compound; case; functional; remark; removal energy (at the easiest site found, with any ligands taken from the surface) [eV]
Si(111):F (one F atop each top-layer Si atom) at an added F coverage of 1.7 per nm²; removal of one surface atom as SiF4(g), 1.15 nm² cell; HSE06//r2SCAN+rVV10; "not checked against measurements; a rebuilt layer, which a real surface needn't reach; an upper bound"; 1.41